[r²SCAN] HfPt4S2Se8, isolated sheet: ionization potential (IP) = 5.61 eV
[GGA-PBEsol] K2AgCoH6 (No. 164): bulk modulus B = 26 GPa
[PBEsol+DMFT] Ag10FeCu5 (No. 99), intermediate pair configuration: long-time d-shell moment in the paramagnet (maximum over sites) = 2.532 μ_B, largest instantaneous d-electron local moment = 2.680 μ_B
[r²SCAN] Li4UO5 (No. 87), substitutional hydrogen impurity at the oxygen site (next to 5 Li and 1 U), 1 out of 20: total magnetization of the cell = 1 μ_B, largest single-site spin moment (m_max) = 0.842 μ_B
[r²SCAN] alpha-PbO2 (Pbcn), Ge substituting for Pb, 1 in 8: energy of substitution = -1.76 eV
[GGA-PBEsol] CsBeBr3 (Cmc21), S substituting for Br (next to 2 Be), 1 in 18: total magnetization of the cell = 1.001 μ_B, largest single-site spin moment (m_max) = 0.414 μ_B
[r²SCAN+D3(BJ)] HfV2SnS8 (Pm), sheet, 1 layer: avg. NN distance rNN = 2.413 Å, out-of-plane distance between the outermost atoms = 3.030 Å, a = 3.483 Å, b-axis lattice constant = 12.04 Å
[r²SCAN+SOC] Ba2Pd6SiAs(11-20) (No. 166), 10.0 Å thin film: near-Fermi-level density of states (DOS, window half-width ≈ 0.2 eV) = 0.282 states/eV per atom
[GGA-PBEsol] Au2Ag (No. 70), substitutional magnesium impurity at the silver site, 1 out of 8: energy of substitution = -1.41 eV
[HSE] In2S3 (indium sulphide) (No. 167), substitutional chromium impurity at the indium site, 1 out of 12 (remark: doubtful: it includes the strain energy of another functional's geometry): energy of substitution = -0.62 eV
[r²SCAN] SrTcO3 (C2/m), (100) surface, 12.2 Å film: surface energy σ = 0.52 J m-2
[rev-vdW-DF2] ordered Mg0.8Zn0.2In(001) (No. 2), 13.5 Å thin film (remark: doubtful: it includes the strain energy of another functional's geometry): surface energy σ = 0.63 J m-2
[PET-OMat-S (machine-learned potential)] CrIrAl2(110) (No. 225), 4.2 Å thin film: surface energy σ = 1.67 J m-2
[r²SCAN] LaPd2GeSb (No. 67), substitutional silicon impurity at the germanium site, 1 out of 6: a = 6.350 Å, b-axis lattice constant = 6.358 Å, length of lattice vector c = 10.40 Å, doped-site bond distance d_avg, averaged over the 4 nearest neighbours = 2.445 Å, per-atom volume change ΔV/V0 = -0.468 %
[HSE] Ta2NbAg6 (No. 166): near-Fermi-level density of states (DOS, window half-width ≈ 0.4 eV) = 0.246 states/eV per atom, energy of mixing ΔE_mix (reference states: NbAg2 and TaAg2, both in space group P6/mmm) = -0.921 meV atom⁻¹
[r²SCAN] AlB2-type molybdenum diboride: near-Fermi-level density of states (DOS, window half-width ≈ 0.4 eV) = 0.482 states/eV per atom
[optB86b-vdW] LaIr2Ga2 (No. 129): near-Fermi-level density of states (DOS, window half-width ≈ 0.2 eV) = 0.464 states/eV per atom
[HISS] Cu3Ge (copper germanide) (No. 139), (100) face, 11.0 Å thin film (remark: doubtful): near-Fermi-level density of states (DOS, window half-width ≈ 0.2 eV) = 0.180 states/eV per atom
[GGA-PBEsol] CuNi5In2 (Amm2): volume per atom = 12.6 Å3/atom
[DFT-LDA] La3FeAl3Si2 (P31m), As substituting for Si, 1 in 6: near-Fermi-level density of states (DOS, window half-width ≈ 0.4 eV) = 0.546 states/eV per atom
[HSE] Sc7NiBr12 (No. 148), neutral nickel antisite on the scandium site (next to 6 Br), 40-atom supercell: total magnetization of the cell = 1 μ_B, largest single-site spin moment (m_max) = 0.931 μ_B
[PET-OMAD-S (machine-learned potential)] Cu2HgSiTe2S2 (No. 42): aggregate shear-wave velocity VS = 1.819 km/s, elastic-constant Debye temperature TD = 214.2 K
[HSE] InGaAlP3 (No. 4), substitutional thallium impurity at the indium site, 1 out of 8: computed largest gap near EF = 2.065 eV, computed E_LUMO − E_HOMO = 2.065 eV
[r²SCAN+rVV10] C3NH5Br (No. 2), isolated sheet, 2 monolayers: cleaving energy = 0.35 J m-2
[DFT-LDA] MgMn2Cl6 (No. 12), neutral manganese vacancy defect, 36-atom supercell (remark: not the ground state): total magnetization of the cell = 33 μ_B, largest single-site spin moment (m_max) = 4.769 μ_B
[GGA-PBEsol] Y2ScAu(010) (No. 44), 5.1 Å thin film: electron work function = 3.37 eV
[GGA-PBEsol] MoSSe, sheet (remark: doubtful): ionization potential (IP) = 6.05 eV
[r²SCAN+rVV10] Pt5Al3 (No. 55): near-Fermi-level density of states (DOS, window half-width ≈ 0.4 eV) = 0.275 states/eV per atom
[HSE12] LaAg2Sn(11-20) (No. 194), 11.9 Å thin film (remark: doubtful: it includes the strain energy of another functional's geometry): surface energy σ = 0.93 J m-2
[r²SCAN+SOC] SrCu2SiS4(100) (No. 121), 6.1 Å thin film (remark: doubtful: it includes the strain energy of another functional's geometry): surface energy σ = 0.41 J m-2
[GGA-PBEsol] Ni3AuSb8 (No. 148): near-Fermi-level density of states (DOS, window half-width ≈ 0.4 eV) = 0.405 states/eV per atom
[r²SCAN] RbTe (No. 55), substitutional strontium impurity at the rubidium site, 1 out of 16: a = 5.913 Å, b-axis lattice constant = 11.19 Å, length of lattice vector c = 4.815 Å, doped-site bond distance d_avg, averaged over the 11 nearest neighbours = 3.697 Å, per-atom volume change ΔV/V0 = -1.168 %